Crystal & Symmetry & Functional & Result \\
\hline
V3NbHf2N6 & P3m1 & MACE-MPA-0 (machine-learned potential) & elastic stiffness coefficient c44 126.8 GPa; Poisson's ratio (Hill) 0.304; aggregate compressional wave velocity V_P 6.352 km/s; transverse wave speed c_T in a polycrystalline solid 3.370 km/s; Debye temperature derived from elastic moduli 517.6 K \\
NaGaBi & C2/m & TASK & D(E) averaged from about 0.2 eV below to about 0.2 eV above E_F 0.026 states/eV per atom \\